Calculated properties

one-shot HSE06 on r²SCAN+rVV10 orbitals and geometries predicts that a polar o-phase (Pca21) ZrO2 (001) film with 6 layers of metal ions and vacuum on both sides (polar axis c, 1×2 cell, with 2 × (OH⁻ added on the positive face and H⁺ added on the negative face), doped with 1 Y for Zr and 1 interstitial H per 53 Å² cell, dopants in the outermost cation layer at the polarization's positive face) (remark: not checked against measurements; includes a lasting rearrangement of the host) has an E_sol (bixbyite Y2O3 and H2O consumed, monoclinic ZrO2 released) of -0.978 eV per Y.